DFT results

Within DFT-HSE06, cubic Ag₄CuIn (F4̄3m) (remark: doubtful: it includes the strain energy of another functional's geometry) is found to have a heat of formation of 0.2 eV/atom. orthorhombic PbH₃Cl (Cmc2₁) was studied in DFT (LDA) (remark: doubtful: it includes the strain energy of another functional's geometry), where its heat of formation equals 0.0 eV/atom. hexagonal U₂Hf (P6/mmm) was studied in MS1, where its heat of formation equals 0.1 eV/atom. rhombohedral Pb₄Zn₃S₇ (R3m) was studied in PET-OMat-S (machine-learned potential) (remark: doubtful: it relaxed to a cell whose proportions differ from the given one's by over 8%), where its heat of formation equals -0.5 eV/atom.